Compound & Space group & System & Method & Remark & Result \\
\hline
PtTa$_2$ & I4/mcm & - & rVV10 & - & volume 18.3 Å³ per atom \\
Rb3TaSeTe3 & Cm & Cm order with 47% unlike pairs & r2SCAN meta-GGA & doubtful: the cells may differ in a second way, such as a distortion that only some of them made, so their differences needn't come from the stated change & energy relative to the R3m order 3.159 meV/atom \\